Calculated properties

Within DFT (r2SCAN), intermetallic La2Au4Zn5 in Fmmm, #69 is found to have a 5d-projected electron count per La site in the occupied bands of 2.5, a centroid of the occupied La 5d PDOS (EF = 0) of -2.58 eV, a 4f-projected electron count per La site in the occupied bands of 0.2, a centroid of the occupied La 4f PDOS (EF = 0) of -2.12 eV, a 5d-projected electron count per Au site in the occupied bands of 9.7 and a centroid of the occupied Au 5d PDOS (EF = 0) of -5.06 eV.

Ti2Ni2Sn in P4/mbm was studied in DFT (r2SCAN), where its 3d-projected electron count per Ti site in the occupied bands equals 3.0, its centroid of the occupied Ti 3d PDOS (EF = 0) equals -2.27 eV, its 3d-projected electron count per Ni site in the occupied bands equals 8.8, its centroid of the occupied Ni 3d PDOS (EF = 0) equals -2.49 eV, its 5s-projected electron count per Sn site in the occupied bands equals 1.4 and its centroid of the occupied Sn 5s PDOS (EF = 0) equals -8.58 eV.

AcSb5O12 in R-3m, #166 was studied in DFT (r2SCAN), where its 6d-projected electron count per Ac site in the occupied bands equals 1.0, its occupied Ac 6d band centre relative to the VBM equals -2.51 eV, its 5f-projected electron count per Ac site in the occupied bands equals 0.4, its occupied Ac 5f band centre relative to the VBM equals -2.40 eV, its 5s-projected electron count per Sb site in the occupied bands equals 1.0 and its occupied Sb 5s band centre relative to the VBM equals -6.39 eV.

La3Ru3Ga in Cmcm was studied in DFT (r2SCAN), where its 5d-projected electron count per La site in the occupied bands equals 2.1, its centroid of the occupied La 5d PDOS (EF = 0) equals -2.12 eV, its 4f-projected electron count per La site in the occupied bands equals 0.2, its centroid of the occupied La 4f PDOS (EF = 0) equals -1.51 eV, its 4d-projected electron count per Ru site in the occupied bands equals 7.4 and its centroid of the occupied Ru 4d PDOS (EF = 0) equals -1.85 eV.

Within r²SCAN+rVV10, HgSnBi2 in R-3m is found to have a 5d-projected electron count per Hg site in the occupied bands of 9.9, a centroid of the occupied Hg 5d PDOS (EF = 0) of -7.40 eV, a 5s-projected electron count per Sn site in the occupied bands of 1.6, a centroid of the occupied Sn 5s PDOS (EF = 0) of -6.92 eV, a 5p-projected electron count per Sn site in the occupied bands of 2.5 and a 6s-projected electron count per Bi site in the occupied bands of 1.9.

Within DFT (r2SCAN), AgPdO(AsO4) in C2/c is found to have a 4p-projected electron count per As site in the occupied bands of 1.2, a centroid of the occupied As 4p PDOS (EF = 0) of -6.70 eV, a 2p-projected electron count per O site in the occupied bands of 4.9 and a centroid of the occupied O 2p PDOS (EF = 0) of -4.40 eV.

Within DFT (r2SCAN), the calcium ruthenium nitride Ca3RuN3 in Cmcm, #63 is found to have a 4d-projected electron count per Ru site in the occupied bands of 6.6, an occupied Ru 4d band centre relative to the VBM of -3.88 eV, a 2p-projected electron count per N site in the occupied bands of 4.5 and an occupied N 2p band centre relative to the VBM of -3.85 eV.

Within r²SCAN+U, Mn5Sb(PO4)6 in P1, #1 is found to have a 3d-projected electron count per Mn site in the occupied bands of 5.0, an occupied Mn 3d band centre relative to the VBM of -3.23 eV, a 5s-projected electron count per Sb site in the occupied bands of 0.7, an occupied Sb 5s band centre relative to the VBM of -11.32 eV, a 5p-projected electron count per Sb site in the occupied bands of 1.1 and an occupied Sb 5p band centre relative to the VBM of -8.07 eV.

Within r²SCAN+rVV10, the rubidium bismuth sulfide Rb3BiS3 in P213, #198 is found to have a 4p-projected electron count per Rb site in the occupied bands of 6.0, an occupied Rb 4p band centre relative to the VBM of -10.01 eV, a 6s-projected electron count per Bi site in the occupied bands of 1.8, an occupied Bi 6s band centre relative to the VBM of -9.88 eV, a 6p-projected electron count per Bi site in the occupied bands of 2.5 and a 3p-projected electron count per S site in the occupied bands of 5.0.

AuAlSn in P4/nmm was studied in DFT (r2SCAN), where its 5p-projected electron count per Sn site in the occupied bands equals 2.5 and its centroid of the occupied Sn 5p PDOS (EF = 0) equals -3.40 eV.

Within DFT (r2SCAN), La4CrOS6 in Cm, #8 is found to have a 5d-projected electron count per La site in the occupied bands of 1.4, an occupied La 5d band centre relative to the VBM of -3.77 eV, a 4f-projected electron count per La site in the occupied bands of 0.2, an occupied La 4f band centre relative to the VBM of -2.94 eV, a 3d-projected electron count per Cr site in the occupied bands of 4.6 and an occupied Cr 3d band centre relative to the VBM of -2.21 eV.

Within DFT (r2SCAN), Mn4Cr3Se8 in R-3m is found to have a 3d-projected electron count per Mn site in the occupied bands of 5.3, a centroid of the occupied Mn 3d PDOS (EF = 0) of -4.25 eV, a 3d-projected electron count per Cr site in the occupied bands of 4.7, a centroid of the occupied Cr 3d PDOS (EF = 0) of -2.99 eV, a 4p-projected electron count per Se site in the occupied bands of 4.9 and a centroid of the occupied Se 4p PDOS (EF = 0) of -4.06 eV.

intermetallic La2YAg2Al7 in R-3m, #166 was studied in DFT (r2SCAN), where its 5d-projected electron count per La site in the occupied bands equals 2.5, its centroid of the occupied La 5d PDOS (EF = 0) equals -2.05 eV, its 4f-projected electron count per La site in the occupied bands equals 0.2, its centroid of the occupied La 4f PDOS (EF = 0) equals -1.37 eV, its 4d-projected electron count per Y site in the occupied bands equals 2.0 and its centroid of the occupied Y 4d PDOS (EF = 0) equals -2.06 eV.

Within r²SCAN+U, Mn2Cr(PO4)3 in C2/c, #15 is found to have a 3d-projected electron count per Mn site in the occupied bands of 4.9, an occupied Mn 3d band centre relative to the VBM of -3.81 eV, a 3d-projected electron count per Cr site in the occupied bands of 4.0, an occupied Cr 3d band centre relative to the VBM of -3.32 eV, a 3p-projected electron count per P site in the occupied bands of 1.0 and an occupied P 3p band centre relative to the VBM of -6.11 eV.

the lanthanum bismuth sulfide LaBiS3 in P21/c, #14 was studied in r²SCAN+rVV10, where its 3p-projected electron count per S site in the occupied bands equals 4.7 and its occupied S 3p band centre relative to the VBM equals -2.15 eV.

Within r²SCAN+rVV10, Ba6N2Te3 in R-3c, #167 is found to have a 5p-projected electron count per Te site in the occupied bands of 5.3 and an occupied Te 5p band centre relative to the VBM of -1.79 eV.

Within r²SCAN+rVV10, CuMnSn2Te5 in Cmc21 is found to have a 3d-projected electron count per Cu site in the occupied bands of 9.7, a centroid of the occupied Cu 3d PDOS (EF = 0) of -2.75 eV, a 3d-projected electron count per Mn site in the occupied bands of 5.5, a centroid of the occupied Mn 3d PDOS (EF = 0) of -3.33 eV, a 5s-projected electron count per Sn site in the occupied bands of 1.8 and a centroid of the occupied Sn 5s PDOS (EF = 0) of -6.25 eV.

Within r²SCAN+rVV10, the lead bismuth telluride PbBi6Te10 in R-3m, #166 is found to have a 5s-projected electron count per Te site in the occupied bands of 1.9, an occupied Te 5s band centre relative to the VBM of -10.78 eV, a 5p-projected electron count per Te site in the occupied bands of 4.3 and an occupied Te 5p band centre relative to the VBM of -2.28 eV.

C4H10SeSn in P21/c, #14 was studied in r²SCAN+rVV10, where its 5s-projected electron count per Sn site in the occupied bands equals 1.1, its occupied Sn 5s band centre relative to the VBM equals -7.72 eV, its 5p-projected electron count per Sn site in the occupied bands equals 1.9, its 2p-projected electron count per C site in the occupied bands equals 3.6, its occupied C 2p band centre relative to the VBM equals -4.84 eV and its 1s-projected electron count per H site in the occupied bands equals 0.6.

intermetallic Rh3PtBi4 in P2/m, #10 was studied in DFT (r2SCAN), where its 4d-projected electron count per Rh site in the occupied bands equals 8.5, its centroid of the occupied Rh 4d PDOS (EF = 0) equals -2.37 eV, its 5d-projected electron count per Pt site in the occupied bands equals 9.1, its centroid of the occupied Pt 5d PDOS (EF = 0) equals -3.51 eV, its 6s-projected electron count per Bi site in the occupied bands equals 1.8 and its centroid of the occupied Bi 6s PDOS (EF = 0) equals -11.43 eV.

TaTe3 in P21/m was studied in r²SCAN+rVV10, where its 5d-projected electron count per Ta site in the occupied bands equals 4.0, its centroid of the occupied Ta 5d PDOS (EF = 0) equals -3.09 eV, its 5s-projected electron count per Te site in the occupied bands equals 1.8, its centroid of the occupied Te 5s PDOS (EF = 0) equals -11.64 eV, its 5p-projected electron count per Te site in the occupied bands equals 4.2 and its centroid of the occupied Te 5p PDOS (EF = 0) equals -3.34 eV.

intermetallic BaIn2 in Imma, #74 was studied in DFT (r2SCAN), where its 5p-projected electron count per Ba site in the occupied bands equals 5.9, its centroid of the occupied Ba 5p PDOS (EF = 0) equals -14.33 eV, its 5s-projected electron count per In site in the occupied bands equals 1.2, its centroid of the occupied In 5s PDOS (EF = 0) equals -5.73 eV, its 5p-projected electron count per In site in the occupied bands equals 2.5 and its centroid of the occupied In 5p PDOS (EF = 0) equals -2.37 eV.

Within r²SCAN+rVV10, C10H7Br5O in P-1, #2 is found to have a 2p-projected electron count per C site in the occupied bands of 2.6, an occupied C 2p band centre relative to the VBM of -5.04 eV, a 1s-projected electron count per H site in the occupied bands of 0.7, an occupied H 1s band centre relative to the VBM of -5.41 eV, a 2p-projected electron count per O site in the occupied bands of 4.3 and an occupied O 2p band centre relative to the VBM of -4.01 eV.

ZnGe14Si17 in Pm, #6 was studied in DFT (r2SCAN), where its 3d-projected electron count per Zn site in the occupied bands equals 9.9, its centroid of the occupied Zn 3d PDOS (EF = 0) equals -6.89 eV, its 4s-projected electron count per Ge site in the occupied bands equals 1.3, its centroid of the occupied Ge 4s PDOS (EF = 0) equals -9.11 eV, its 4p-projected electron count per Ge site in the occupied bands equals 2.8 and its centroid of the occupied Ge 4p PDOS (EF = 0) equals -3.49 eV.